Computed values

crystal  space group  case  functional  remark  result
hexagonal TiRhP  P-62m  (10-10) surface, 16.2-Å-thick slab  DFT (r2SCAN)  -  electron work function 3.73 eV
trigonal HfPd3Ga2  P-3m1  Cd_Pd defect (next to 7 Ga, 1 Hf and 6 Pd), 1 out of 18  DFT (PBEsol)  -  substitutional energy 1.46 eV
cubic NiAu7  Fm-3m  neutral V_Au defect (next to 12 Au), 32-atom cell, Ni-rich growth conditions  hybrid DFT (HSE06)  doubtful: it includes the strain energy of another functional's geometry  E_f 0.60 eV
WPt5Cu4  P4/mmm  (110) surface, 3.9 Å film  vdW-DF  -  density of states N(E) averaged over approximately EF ± 0.2 eV 0.959 states/eV per atom
hexagonal Hf3RhPd2Al3  P-62m  -  DFT (PBEsol)  -  density of states N(E) averaged over approximately EF ± 0.2 eV 0.586 states/eV per atom; C11 216.0 GPa; C12 109.2 GPa; C13 159.8 GPa; C33 139.3 GPa; C44 89.20 GPa
rhombohedral Ca4Pt3  R-3m  neutral Pt_i defect, 28-atom cell, Pt-rich growth conditions  N12  doubtful: it includes the strain energy of another functional's geometry  E_f -1.25 eV
ilmenite CdSnO3  R-3  Ir substituting for Cd, 1 in 8  DFT (PBEsol)  -  substitutional energy 3.56 eV
monoclinic InGa4BP6  Cm  -  DFT (r2SCAN)  -  effective mass of electrons 0.23 m₀
In4Ga2P5As  Cm  -  GAM  -  calculated largest spacing between adjacent energy levels near the Fermi level 0.765 eV; calculated HOMO-LUMO gap 0.765 eV
Ag5Cu3  C2/m  Li substituting for Cu (12-fold site), 1 in 9  DFT (r2SCAN)  -  density of states N(E) averaged over approximately EF ± 0.4 eV 0.258 states/eV per atom
rhombohedral FeCuO3  R-3  -  PET-OMat-S+D3(BJ) (machine-learned potential)  not the ground state  K0 182 GPa
HfSn3S4Se2Te2  Cm  -  DFT-LDA  -  density of states N(E) averaged over approximately EF ± 0.4 eV 0.273 states/eV per atom
trigonal InAl3P2Sb2  P3m1  (11-20) surface, 4.2-Å-thick slab  DFT-LDA  -  calculated band-gap energy 1.74 eV
NbW2Mo8  C2/m  neutral C interstitial, 33-atom cell  hybrid DFT (HSE06)  -  density of states N(E) averaged over approximately EF ± 0.4 eV 0.425 states/eV per atom
triclinic AgPd5Al  P1  -  WC  -  density of states N(E) averaged over approximately EF ± 0.4 eV 0.666 states/eV per atom
Si5CGe4  I-4  neutral Si-on-Ge antisite, 40-atom cell  HSEsol  -  calculated largest spacing between adjacent energy levels near the Fermi level 1.087 eV; calculated HOMO-LUMO gap 1.087 eV
ZnB2CrO6  R-3  neutral B vacancy, 40-atom cell  hybrid DFT (HSE06)  -  density of states N(E) averaged over approximately EF ± 0.4 eV 0.000 states/eV per atom; net spin magnetic moment per cell 5 μB; maximum spin magnetic moment on a single atom 1.858 μB
Au2InSn  R3m  (11-20) surface, 5.9 Å film  DFT (PBEsol)  doubtful  density of states N(E) averaged over approximately EF ± 0.2 eV 0.399 states/eV per atom
ScMnFe4  F-43m  neutral Mn vacancy, 24-atom cell, from the pure elements  r2SCAN+rVV10  -  E_f 2.46 eV
trigonal Ca3Cu2Zn2P4  P-3m1  Ge_P defect (3-fold site), 1 out of 12  SevenNet-0 (machine-learned potential)  -  substitutional energy 1.35 eV
orthorhombic CuBiSF2  Cmcm  (110) surface, 3.7-Å-thick slab  hybrid DFT (HSE06)  -  calculated Eg^dir 3.609 eV
monoclinic CaMoSiO5  C2/c  neutral V_Ca defect, relative to the pure elements, supercell of 32 atoms  DFT (PBEsol)  -  E_f 4.27 eV
monoclinic HfSTe  P2/m  two-dimensional (2D) nanosheet, N = 2 layers  DFT-LDA  -  electron work function 5.26 eV
tetragonal W5As4  I4/m  (110) surface, 6.8-Å-thick slab  optPBE-vdW  -  electron work function 4.29 eV